Simulation summary

According to DFT (r2SCAN), NiPd7Cu2 (Amm2, no. 38) has a computed E_gap of 0.0 eV. According to HSE03, a (010)-oriented surface of CuPS (Pnma, no. 62) (7.1 Å slab) has a computed E_gap of 0.2 eV. According to DFT (r2SCAN), the (0001) surface of MnFe4 (R-3m) (8.0 Å film) has a computed E_gap of 0.0 eV. At the DFT (PBEsol) level, a (11-20)-oriented surface of TiAuAl (P63/mmc, no. 194) (4.4 Å slab) shows a computed E_gap of 0.0 eV. According to HISS, a (110)-oriented surface of SrReF6 (Fm-3m, no. 225) (9.2 Å slab) has a computed E_gap of 3.0 eV. At the rev-vdW-DF2 level, LuB12 (Fm-3m, no. 225) shows a computed E_gap of 0.0 eV. As measured, LuB12 (Fm-3m) has a band gap of 0 eV (a metal, no gap). At the DFT (r2SCAN) level, a (010)-oriented surface of LaYIrGa (Amm2, no. 38) (6.2 Å slab) shows a computed E_gap of 0.0 eV. According to r2SCAN+D3(BJ)-ATM, a (100)-oriented surface of KCd2F5 (Immm, no. 71) (7.0 Å slab) has a computed E_gap of 4.1 eV. According to HISS, a (010)-oriented surface of PbSnS3 (Pnma, no. 62) (3.9 Å slab) has a computed E_gap of 3.5 eV. Experimentally, bulk PbSnS3 (orthorhombic, Pnma) has a band gap of 1.05 eV. According to DFT (LDA), a (11-20)-oriented surface of IrCo3Ni (R3m, no. 160) (6.4 Å slab) has a computed E_gap of 0.0 eV. At the r2SCAN+SOC level, a (001)-oriented surface of Sc2Zr2N3 (C2/m, no. 12) (10.9 Å slab) shows a computed E_gap of 0.0 eV. According to WC, Cs3PSe3 (R3m, no. 160) has a computed E_gap of 2.2 eV.